DFT results

Task: estimate the r2SCAN meta-GGA result for a dilute Hg solute in V2C (P-3m1).
Answer: V-site substitutional solution enthalpy of Hg 3.97 eV, V-site substitutional solution enthalpy of Hg at solute saturation 3.97 eV, ΔV per Hg-for-V substitution 7.4 Å³ and solute–vacancy binding energy of Hg substituting for V 1.96 eV